r²SCAN run on V3Co7(100) slab (C2/m, monoclinic), 18.6 Å film finished: calculated band-gap energy = 0.00 eV
r²SCAN run on ordered Mg2In2.5Ga0.5 (P4/mmm, tetragonal), Ge_{Ga} defect, 1 in 4 (remark: doubtful: the k-mesh, or the interpolation on it, may be too coarse) finished: lattice parameter a = 3.262 Å, lattice parameter c = 21.26 Å, mean dopant–neighbour distance over the 12 closest atoms = 3.150 Å, relative change in volume per atom = 0.196 %
r²SCAN+D3(BJ) run on SrAgBiSe3 (P21/m, monoclinic) finished: formation energy = -0.99 eV atom⁻¹
SevenNet-l3i5 (machine-learned potential) run on BeP2 (C2/c), Rh substituting for P (site 1 of 5), 1 in 16 finished: substitution energy = 0.99 eV
r²SCAN run on Zr3RuRh2 (P4/mmm, tetragonal) finished: near-Fermi-level density of states (DOS, window half-width ≈ 0.4 eV) = 0.762 states/eV per atom
SevenNet-l3i5 (machine-learned potential) run on Hf3MoFe8 (Cm), neutral Fe vacancy (site 2 of 4), 36-atom cell, from the pure elements finished: E_f = 1.99 eV
HSE12 run on NaAlP2Se6 (C2), sheet, 2 layers finished: ionization potential (IP) = 6.94 eV
r²SCAN run on MoVS4, I substituting for S (next to 2 Mo and 1 V) in a sheet, 1 in 24 finished: near-Fermi-level density of states (DOS, window half-width ≈ 0.4 eV) = 0.425 states/eV per atom
vdW-DF3-opt2 run on In4Al4P3As5 (Cm, monoclinic), As_{P}⁰ defect (next to 3 Al and 1 In), 32-atom cell, from the pure elements (remark: doubtful: it includes the strain energy of another functional's geometry) finished: E_f = 0.19 eV
HSE06 run on LaZr2Ir2(100) slab (I4/mmm, tetragonal), 9.0 Å film finished: work function Φ = 3.46 eV
r²SCAN+D4 run on Cs4AuHCl2 (P2/m, monoclinic), Br_{Cl} defect (site 1 of 2), 1 in 8 finished: calculated largest eigenvalue gap in the neighborhood of the Fermi level = 2.741 eV, calculated energy of the lowest unoccupied state relative to the highest occupied state = 2.741 eV
HSE06 run on Pd5AuAl6 (P2/m, monoclinic), V_{Pd}⁰ defect (site 2 of 3), 24-atom cell, from the pure elements (remark: doubtful: it includes the strain energy of another functional's geometry) finished: E_f = 2.09 eV
PBEsol run on ScZrSnC (P-6m2, hexagonal) finished: mean atomic volume = 17.6 Å³ per atom
PBEsol run on Sr8Bi3SbO2 (Amm2, orthorhombic) finished: formation energy = -1.56 eV atom⁻¹
r²SCAN run on L12 MnPt3, Fe_{Mn} defect, 1 in 8 (remark: doubtful) finished: near-Fermi-level density of states (DOS, window half-width ≈ 0.4 eV) = 0.628 states/eV per atom
r²SCAN run on Ga8PAs5Sb2 (Pmm2, orthorhombic) finished: lattice parameter a = 4.078 Å, unit-cell edge length b = 8.158 Å, lattice parameter c = 11.50 Å